DFT results

The (0001) face of Li2NiO2 [P-3m1, No. 164] (thickness t = 9.9 Å) was studied in PBEsol+U, where its valence band maximum below the vacuum level equals 3.05 eV.
Within BEEF-vdW, the (001) face of Cs4RuO4 [I4/m, No. 87] (thickness t = 5.9 Å) (remark: not the ground state) is found to have a valence band maximum below the vacuum level of 1.95 eV.